Simulation summary

scandium–copper neutral-atom pair in isolation, energetically most favorable electronic state identified by scalar-relativistic r²SCAN -> HOMO energy at 0.2 Å -4.67 eV, HOMO energy at 0.25 Å -3.53 eV, HOMO energy at 0.3 Å -4.24 eV, HOMO energy at 0.35 Å -5.09 eV, HOMO energy at 0.4 Å -5.82 eV, HOMO energy at 0.45 Å -4.78 eV
chlorine–iodine neutral-atom pair in isolation, energetically most favorable electronic state identified by scalar-relativistic r²SCAN -> HOMO energy at 0.6 Å -3.84 eV, HOMO energy at 0.7 Å -3.92 eV, HOMO energy at 0.8 Å -3.77 eV, HOMO energy at 0.9 Å -3.58 eV, HOMO energy at 1 Å -4.40 eV, HOMO energy at 1.1 Å -4.48 eV
an isolated pair of neutral Zr and Cd atoms, lowest electronic state found by scalar-relativistic r²SCAN -> HOMO energy at 0.7 Å -3.71 eV, HOMO energy at 0.8 Å -3.12 eV, HOMO energy at 0.9 Å -3.23 eV, HOMO energy at 1 Å -3.52 eV, HOMO energy at 1.1 Å -3.76 eV, HOMO energy at 1.2 Å -3.87 eV
iodine–rhenium neutral-atom pair in isolation, energetically most favorable electronic state identified by scalar-relativistic r²SCAN -> HOMO energy at 1.5 Å -3.93 eV, HOMO energy at 1.6 Å -4.17 eV, HOMO energy at 1.8 Å -4.80 eV, HOMO energy at 2 Å -4.66 eV, HOMO energy at 2.2 Å -4.58 eV, HOMO energy at 2.4 Å -4.35 eV
magnesium–antimony neutral-atom pair in isolation, energetically most favorable electronic state identified by scalar-relativistic r²SCAN -> HOMO energy at 0.2 Å -2.12 eV, HOMO energy at 0.25 Å -2.34 eV, HOMO energy at 0.3 Å -4.09 eV, HOMO energy at 0.35 Å -2.59 eV, HOMO energy at 0.45 Å -1.81 eV, HOMO energy at 0.5 Å -1.97 eV
an isolated pair of neutral K and Nb atoms, lowest electronic state found by scalar-relativistic r²SCAN -> HOMO energy at 2 Å -2.42 eV, HOMO energy at 2.2 Å -2.54 eV, HOMO energy at 2.4 Å -2.56 eV, HOMO energy at 2.6 Å -2.31 eV
rhodium–rhenium neutral-atom pair in isolation, energetically most favorable electronic state identified by scalar-relativistic r²SCAN -> HOMO energy at 0.9 Å -4.61 eV, HOMO energy at 1 Å -4.50 eV, HOMO energy at 1.1 Å -4.46 eV, HOMO energy at 1.2 Å -3.50 eV, HOMO energy at 1.3 Å -3.72 eV, HOMO energy at 1.4 Å -3.89 eV
an isolated pair of neutral Ni and Au atoms, lowest electronic state found by scalar-relativistic r²SCAN -> HOMO energy at 0.35 Å -1.78 eV, HOMO energy at 0.4 Å -2.17 eV, HOMO energy at 0.45 Å -2.71 eV, HOMO energy at 0.5 Å -4.24 eV, HOMO energy at 0.6 Å -5.74 eV, HOMO energy at 0.7 Å -5.39 eV
palladium–gold neutral-atom pair in isolation, energetically most favorable electronic state identified by scalar-relativistic r²SCAN -> HOMO energy at 0.9 Å -5.92 eV, HOMO energy at 1 Å -5.80 eV, HOMO energy at 1.1 Å -5.17 eV, HOMO energy at 1.2 Å -5.39 eV, HOMO energy at 1.3 Å -4.29 eV, HOMO energy at 1.4 Å -4.19 eV
niobium–indium neutral-atom pair in isolation, energetically most favorable electronic state identified by scalar-relativistic r²SCAN -> HOMO energy at 0.8 Å -3.69 eV, HOMO energy at 0.9 Å -3.69 eV, HOMO energy at 1 Å -3.68 eV, HOMO energy at 1.1 Å -3.66 eV, HOMO energy at 1.2 Å -3.71 eV, HOMO energy at 1.3 Å -3.92 eV
nickel–tellurium neutral-atom pair in isolation, energetically most favorable electronic state identified by scalar-relativistic r²SCAN -> HOMO energy at 0.7 Å -6.93 eV, HOMO energy at 0.8 Å -6.47 eV, HOMO energy at 0.9 Å -6.82 eV, HOMO energy at 1 Å -6.05 eV, HOMO energy at 1.1 Å -5.66 eV, HOMO energy at 1.2 Å -5.29 eV
strontium–zirconium neutral-atom pair in isolation, energetically most favorable electronic state identified by scalar-relativistic r²SCAN -> HOMO energy at 0.7 Å -4.40 eV, HOMO energy at 0.8 Å -4.14 eV, HOMO energy at 0.9 Å -4.18 eV, HOMO energy at 1 Å -4.62 eV, HOMO energy at 1.1 Å -4.30 eV, HOMO energy at 1.2 Å -3.96 eV